Calculated properties

the gas-phase ion-pair formation e⁻ + Si(NMe2)(OMe)3 → Si(NMe2)(OMe)2⁺ + OCH3⁻ + e⁻ | ωB97M-V//ωB97X-D3(BJ) (remark: not checked against measurements) | thermochemical threshold energy at 0 K: 9.34 eV
dissociative attachment process e + RuH<sub>3</sub> → H⁻ + RuH<sub>2</sub> in the gas phase | r²SCAN-D4//ωB97X-D3(BJ) (remark: not checked against measurements) | thermochemical threshold energy at 0 K: 1.95 eV
SnH⁺ + SiH<sub>3</sub>⁻ channel in the electron-impact ion-pair dissociation of gas-phase SnH(SiH<sub>3</sub>) | PBE0-D3(BJ)//ωB97X-D3(BJ) (remark: not checked against measurements) | thermochemical threshold energy at 0 K: 8.20 eV
the gas-phase dissociative ionization e⁻ + BMe2(OSiMe3) → BMe(OSiMe3)⁺ + CH3 + 2 e⁻ | r²SCAN-D4//ωB97X-D3(BJ) (remark: not checked against measurements) | thermochemical threshold energy at 0 K: 9.17 eV
Br⁺ fragment ion production via e⁻ + SFBr → SF + Br⁺ + 2e⁻ in the gas phase | B2GP-PLYP-D3(BJ)//ωB97X-D3(BJ) (remark: not checked against measurements) | thermochemical threshold energy at 0 K: 13.86 eV
dissociative attachment process e + AsO<sub>2</sub>Cl → O⁻ + AsOCl in the gas phase | B2GP-PLYP-D3(BJ)//ωB97X-D3(BJ) (remark: not checked against measurements) | thermochemical threshold energy at 0 K: 1.38 eV
ion-pair production in the gas phase (e + CFCl → CCl⁺ + F⁻ + e) | ωB97M-V//ωB97X-D3(BJ) (remark: not checked against measurements) | thermochemical threshold energy at 0 K: 10.48 eV
dissociative attachment process e + WOBr → Br⁻ + WO in the gas phase | PBE0-D3(BJ)//ωB97X-D3(BJ) (remark: not checked against measurements; a ground state's spin is unsure) | thermochemical threshold energy at 0 K: 0.83 eV